compound	case	functional	remark	result
Si–H bond-breaking reaction of the model silicon cluster SiH$_2$(SiH$_3$)-H with HF$_2$⁻ in water	associative pathway, 3 additional explicit waters, etchant concentration 1 mol/L	LC-ωPBE-D3(BJ)/SMD//B3LYP-D4	this method missed its lab check	free energy of the pre-reaction complex with respect to the isolated reactants at 25 °C 29.7 kJ mol⁻¹; G$_{rel}$ of the 1st TS (Si–F formation with 2-fold H transfer, 25 °C, separated reactants as reference) 72.0 kJ mol⁻¹; ΔG of the adduct intermediate with respect to the separate reactants at 25 °C 70.4 kJ mol⁻¹; free energy of the Si–H cleavage/H-transfer transition state TS2 at 25 °C relative to the reactants at infinite separation 77.8 kJ mol⁻¹; G(product complex) − G(separated reactants) at 25 °C -45.1 kJ mol⁻¹
aqueous cleavage of the Si-O bond of Si(OH)2-O in the ring Si(OH)2O(Si(OH)2O)2 (a cluster model of strained SiO2) by H3PO4	associative pathway, 3 additional explicit waters, etchant concentration 1 mol/L	PBE0-D3(BJ)/SMD//B3LYP-D4	this method missed its lab check	free energy of the pre-reaction complex with respect to the isolated reactants at 25 °C -6.8 kJ mol⁻¹; G(TS1) − G(separated reactants) for Si–O bond formation with H transfer at 25 °C 67.8 kJ mol⁻¹; ΔG of the adduct intermediate with respect to the separate reactants at 25 °C 46.6 kJ mol⁻¹; free energy of the second transition state (Si–O bond breaking and 3 hydrogen transfers) with respect to the isolated reactants at 25 °C 62.4 kJ mol⁻¹; G(product complex) − G(separated reactants) at 25 °C 13.7 kJ mol⁻¹
the aqueous cleavage of the Ge-O bond of Ge(GeH3)3-OH (a cluster model of germanium) by F⁻	3 further explicit waters, etchant at 1 mol/L, associative path	ωB97M-V/C-PCM//B3LYP-D4	this method missed its lab check	free energy of the pre-reaction complex with respect to the isolated reactants at 25 °C 29.6 kJ mol⁻¹; ΔG of the adduct intermediate with respect to the separate reactants at 25 °C 41.3 kJ mol⁻¹; ΔG$_{TS2}$ (Ge-O breaking + H transfer, T = 25 °C, relative to the free reactants) 66.8 kJ mol⁻¹; G(product complex) − G(separated reactants) at 25 °C 46.7 kJ mol⁻¹
NH$_2$O⁻-induced Si–C bond scission in Si(OSiH$_3$)$_3$–CH$_3$ (low-k OSG cluster model) in aqueous solution	associative pathway, 3 additional explicit waters, etchant concentration 1 mol/L	r²SCAN-D4/SMD//B3LYP-D4	this method missed its lab check	free energy of the pre-reaction complex with respect to the isolated reactants at 25 °C 30.9 kJ mol⁻¹; Gibbs free energy of the first transition state (Si-O bond formation) relative to the separated reactants at 25 °C 59.3 kJ mol⁻¹; ΔG for forming the first intermediate, an adduct, from the separate reactants at 25 °C 32.8 kJ mol⁻¹; G$_{rel}$(TS2) at 25 °C (Si–O bond making, isolated reactants = 0) 71.7 kJ mol⁻¹; G$_{rel}$ of intermediate 2 (adduct, 25 °C, reference: reactants at infinite separation) 61.7 kJ mol⁻¹; Gibbs energy of the third transition state relative to the separated reactants (Si-C breaks and H transfer, 25 °C) 114.0 kJ/mol
aqueous-phase scission of the molybdenum–oxygen bond in MoO$_2$(OH)-OMoO$_2$OH (a molecular model for MoO$_3$) by NH$_3$	plus 3 explicit H2O, etchant conc. 1 M, route beginning with attachment of the incoming group to the metal	ωB97M-V/SMD//B3LYP-D4	this method missed its lab check; includes the metal's uptake of water; the metal may hold too few waters; forms with a further bridge, which can be much lower, were left out	free energy of the pre-reaction complex with respect to the isolated reactants at 25 °C -44.3 kJ mol⁻¹; G(TS1) − G(separated reactants) for Mo–N bond formation with H transfer at 25 °C 22.4 kJ mol⁻¹; ΔG of the intermediate vs. separated reactants (bond intact, new ligand other than H2O on the metal, 25 °C) -12.9 kJ mol⁻¹; G(product complex) − G(separated reactants) at 25 °C 8.0 kJ mol⁻¹
Ge–Ge oxidation by H$_2$O$_2$(aq) in the Ge(GeH$_3$)$_3$-GeH$_3$ cluster model of Ge	one-step oxidation, [etchant] = 1 M, 3 extra explicit H2O	ωB97M-V/C-PCM//B3LYP-D4	this method missed its lab check	free energy of the pre-reaction complex with respect to the isolated reactants at 25 °C 46.6 kJ mol⁻¹; G(product complex) − G(separated reactants) at 25 °C -298.8 kJ mol⁻¹
wet-chemical oxidation of the Si-H bond in a Si(SiH$_3$)$_2$F-H cluster representing silicon by aqueous HO$_2$⁻	microsolvated by 3 additional H2O, c(etchant) = 1 mol/L, oxidation in multiple steps	r²SCAN-D4/SMD//B3LYP-D4	this method missed its lab check	free energy of the pre-reaction complex with respect to the isolated reactants at 25 °C 11.0 kJ mol⁻¹; ΔG of the adduct intermediate with respect to the separate reactants at 25 °C -25.3 kJ mol⁻¹; second transition-state free energy at 25 °C for oxygen–hydrogen bond formation with hydrogen transfer and cleavage of the Si–H and O–O bonds, referenced to infinitely separated reactants -12.3 kJ mol⁻¹; G(product complex) − G(separated reactants) at 25 °C -451.0 kJ mol⁻¹
Ge(SiH$_3$)$_2$F-H + H2O (aqueous Ge-H cleavage, SiGe cluster model)	pure water, 3 explicit water molecules added, via the associative pathway	r²SCAN-D4/SMD//B3LYP-D4	this method missed its lab check	free energy of the pre-reaction complex with respect to the isolated reactants at 25 °C 16.3 kJ mol⁻¹; ΔG of the adduct intermediate with respect to the separate reactants at 25 °C 15.2 kJ mol⁻¹; ΔG(separated reactants → TS2) at 25 °C (4 H transfers with Ge–H bond breaking) 108.9 kJ mol⁻¹; G(product complex) − G(separated reactants) at 25 °C -1.6 kJ mol⁻¹
aqueous-phase reaction Si(SiH$_3$)(SnH$_3$)(OH)-SiH$_3$ + F⁻ (Si–Si cleavage, SiGeSn cluster model)	associative pathway, 3 additional explicit waters, etchant concentration 1 mol/L	PBE0-D3(BJ)/SMD//B3LYP-D4	this method missed its lab check	free energy of the pre-reaction complex with respect to the isolated reactants at 25 °C 16.3 kJ mol⁻¹; Gibbs free energy of the first transition state (Si-F bond formation) relative to the separated reactants at 25 °C 45.0 kJ mol⁻¹; ΔG for forming the first intermediate, an adduct, from the separate reactants at 25 °C 22.7 kJ mol⁻¹; free energy of the Si–Si cleavage transition state TS2 at 25 °C relative to the reactants at infinite separation 77.9 kJ mol⁻¹; free energy of intermediate 2, with the bond cleaved and a new group on the centre, relative to the isolated reactants at 25 °C 62.9 kJ mol⁻¹; ΔG(TS3, H transfer) vs. separated reactants at 25 °C 60.2 kJ mol⁻¹
the aqueous cleavage of the Si-Si bond of Si(OH)F-Si on an edge of a ten-atom cage cut from silicon and capped with H, as on a (100) face (a cluster model of silicon) by HF2⁻	3 further explicit waters, etchant at 1 mol/L, associative path	ωB97M-V/SMD//B3LYP-D4	this method missed its lab check	free energy of the pre-reaction complex with respect to the isolated reactants at 25 °C 13.5 kJ mol⁻¹; Gibbs free energy of the first transition state (Si-F bond formation) relative to the separated reactants at 25 °C 25.8 kJ mol⁻¹; ΔG for forming the first intermediate, an adduct, from the separate reactants at 25 °C 4.2 kJ mol⁻¹; free energy of the Si–Si cleavage transition state TS2 at 25 °C relative to the reactants at infinite separation 27.0 kJ mol⁻¹; free energy of intermediate 2, with the bond cleaved and a new group on the centre, relative to the isolated reactants at 25 °C 20.1 kJ mol⁻¹; ΔG(TS3, H transfer) vs. separated reactants at 25 °C 27.7 kJ mol⁻¹
Si-O bond breaking by F⁻(aq) in SiO$_2$ modeled as a SiF$_3$-OSi(OH)$_2$F cluster	associative pathway, 3 additional explicit waters, etchant concentration 1 mol/L	LC-ωPBE-D3(BJ)/SMD//B3LYP-D4	this method missed its lab check	free energy of the pre-reaction complex with respect to the isolated reactants at 25 °C 14.7 kJ mol⁻¹; ΔG for forming the first intermediate, an adduct, from the separate reactants at 25 °C -42.5 kJ mol⁻¹; G$_{rel}$(TS2) at 25 °C (Si–O bond making, isolated reactants = 0) -16.0 kJ mol⁻¹; G$_{rel}$ of intermediate 2 (adduct, 25 °C, reference: reactants at infinite separation) -34.7 kJ mol⁻¹; relative Gibbs energy of transition state 3 (Si-O cleavage and 2 H transfers, separated reactants = 0, 25 °C) 1.0 kJ mol⁻¹; G(product complex) − G(separated reactants) at 25 °C -30.8 kJ mol⁻¹
Si–N bond scission by aqueous HF/CH3COOH in the SiN_x model cluster Si(NHSiH$_3$)$_2$(OH)-NHSiH$_3$	3 additional explicit water molecules, 1 M preassociated etchant, associative pathway	r²SCAN-D4/SMD//B3LYP-D4	this method missed its lab check	free energy of the pre-reaction complex with respect to the isolated reactants at 25 °C 16.6 kJ mol⁻¹; Gibbs free energy of the first transition state (Si-F bond formation) relative to the separated reactants at 25 °C 32.9 kJ mol⁻¹; ΔG of the adduct intermediate with respect to the separate reactants at 25 °C -12.3 kJ mol⁻¹; ΔG of TS2 vs. separated reactants (Si–N cleavage, 25 °C) -9.8 kJ mol⁻¹; G(product complex) − G(separated reactants) at 25 °C -35.6 kJ mol⁻¹